| formula | space group | functional | heat of formation [eV/atom] |
|---|---|---|---|
| V2Cr3 | I4/mmm | MACE-MPA-0 (machine-learned potential) | -0.08 |
| AsGa₃In₃Sb₅ | P3m1 | r2SCAN | -0.24 |